CrLaCl3F3 (Fmm2, no. 42) was studied in HSE06 (remark: doubtful), where its hole mass (harmonic mean over directions) equals 1.442 m_e.

Within r2SCAN+D3(BJ), a two-dimensional (2D) nanosheet of ThNAt (P4/nmm, no. 129) (3-layer slab) is found to have a hole mass (harmonic mean over directions) of 0.372 m_e.